Simulation summary

rev-vdW-DF2//r²SCAN+rVV10 predicts that tetragonal SrTiO₃(001) with TiO₂ termination, initially bare, after uptake of 7.4 HF/nm² (1.21 nm^2 surface supercell) (remark: a rebuilt layer, which a real surface needn't reach) has a shift of the vacuum level from the unmodified surface, relative to the potential deep in the slab of -0.06 eV.
optB86b-vdW on r²SCAN geometries gives interstitial beryllium in orthorhombic MoN (molybdenum mononitride) [Pnma] (remark: not checked against measurements; the perfect host can distort, which makes this less sure) a solution energy of Be relative to bulk Be of 1.95 eV.
DFT-HSE06 gives adjacent substitutional hafnium (on the tungsten site) and oxygen (on the selenium site) in free-standing monolayer 2H-WSe₂ a thermodynamically stable charge state with the Fermi level at mid-gap of -1 e, a most positive thermodynamically stable charge of 0.00 e and a lower end of the range of stable charges of -2 e.
optB88-vdW//rev-vdW-DF2 predicts that decomposition of adsorbed C₂H₅ to adsorbed CH₃ and adsorbed CH₂ on Co/Si-terminated CoSi₂(110) (remark: not checked against measurements) has a reaction energy E_rxn, non-interacting separate adsorbates of -0.21 eV.
r²SCAN on HSE06 geometries predicts that hafnium incorporated on the yttrium sublattice neighboring interstitial hydrogen in cubic yttrium oxide [Ia-3] (charge -1, spin 1/2, on the Y site with 6 O at a mean 2.28 Å, about C1 symmetry, nucleus: Y with 6 O at 2.23 to 2.45 Å, with the most spin) (remark: hardly checked against measurements for such a metal; the orbital term is left out, and may be large; the isotropic part lacks core polarization) has a ⁸⁹Y isotropic hyperfine coupling constant of -32.4 MHz and an axial component b of the ⁸⁹Y hyperfine tensor (where A∥ = a + 2b) of -3.96 MHz.
binary-encounter-Bethe (BEB) theory on G0W0 levels//ωB97X-D3(BJ) gives gaseous ZrF2Cl2 (name: dichlorodifluorozirconium) (remark: not checked against measurements) a maximum total electron-impact ionization cross section of 12.4 Å² and a peak position of the electron-impact ionization cross section of 84 eV.
PBEsol on HSE06 geometries predicts that arsenic incorporated on the oxygen sublattice in bixbyite indium oxide (charge +2, spin 1/2, about C1 symmetry, nucleus: In with 4 O at 2.06 to 2.17 Å and 1 As at 2.43 Å, 2.43 Å from the atom with the most spin) (remark: this charge is never the stable one; the isotropic part lacks core polarization) has a Fermi contact hyperfine parameter a of ¹¹⁵In of -78.6 MHz and a b(¹¹⁵In) (A∥ = a + 2b) of 4.01 MHz.
DFT-HSE06 predicts that hafnium incorporated on the aluminum sublattice neighboring magnesium incorporated on the aluminum sublattice in alpha-alumina [R-3c] (charge -1, spin 1/2, about C3 symmetry, nucleus: O with 3 Al at 1.83 to 1.96 Å and 1 Hf at 2.05 Å, 2.05 Å from the atom with the most spin, mean of 3 alike) has a ¹⁷O principal hyperfine coupling constant (smallest in magnitude) of 4.71 MHz, a principal component of A(¹⁷O) with the second-largest magnitude of 4.79 MHz, a ¹⁷O principal hyperfine coupling constant (largest in magnitude) of -5.06 MHz and a core-polarization contribution to the ¹⁷O isotropic hyperfine coupling constant of 1.48 MHz.
PBEsol (partly with r²SCAN force constants) + T-matrix gives gold incorporated on the gallium sublattice in beta-gallium oxide [C2/m] (octahedral Ga site, +2 charge state) (remark: not checked against measurements; the defect's scattering is probably a little low; a charged defect's resonance can depend on the cell's size) a lowest resonant phonon-scattering frequency, sharp or broad, from the scattering phase shifts of 5.2 THz.
PBEsol ΔSCF on r²SCAN+rVV10 geometries predicts that a C atom (bonded to H and 2 C, and to C of the surface; one of 3 alike) of intact adsorbed pyridine on bare diamond(100), with symmetric dimers (2×1) (coverage 0.99 per nm²) has a C 1s BE (vs. E_vac of the adsorbate-free surface, one-point calibration to experiment) of 290.61 eV and a C 1s binding energy shift relative to the substrate peak of -0.45 eV.
DFT-r2SCAN predicts that a single quintuple layer of In₂SeTe₂ in the α-In₂Se₃ type with Te-In-Se-In-Te atomic sheets from the bottom (initialized polar with the tetrahedrally coordinated metal underneath the octahedrally coordinated one, then relaxed) (remark: not checked against measurements) has an energy of the valence band top measured from the vacuum level above of -5.925 eV and an EC − E_vac,top of -4.659 eV.
rev-vdW-DF2 gives PtCl₂(CO)₂ adsorbed on Si-terminated PtSi(011) (axes b < a < c) with 5.7 Cl per nm² adsorbed beforehand (cell cross-section 1.58 nm^2) a sum of net atomic Bader charges over the adsorbate of 0.00 e, an adsorbate-induced work function change of 0.02 eV and a maximum harmonic vibrational wavenumber of the adsorbate of 2124 cm-1.